First-principles data

Ga5LaNi2 [#71]
functional: r²SCAN
ħω_ph at 50% of cumulative ρ(77 K): 12 meV

CaHf4O12Sr3 [#6], mobile holes (h⁺)
functional: HSE06 + SOC
Seebeck coefficient α for a doping density of 1e+18/cm³ at 600 K: 832 μV K⁻¹
Seebeck coefficient α for a doping density of 1e+19/cm³ at 600 K: 634 μV K⁻¹
Seebeck coefficient α for a doping density of 1e+20/cm³ at 600 K: 436 μV K⁻¹
Seebeck coefficient α for a doping density of 1e+21/cm³ at 600 K: 246 μV K⁻¹